Calculated properties

baddeleyite-type HfO<sub>2</sub>, beryllium replacing hafnium, charge -1, spin 1/2, about C1 symmetry, nucleus: Hf with 7 O at 2.02 to 2.25 Å, 4.23 Å from the atom with the most spin by PBEsol on HSE06 geometries (remark: this charge is never the stable one; the isotropic part lacks core polarization) => isotropic hyperfine coupling constant of ¹⁷⁷Hf 24.8 MHz, dipolar ¹⁷⁷Hf hyperfine coupling constant T (A∥ = a<sub>iso</sub> + 2T) 5.79 MHz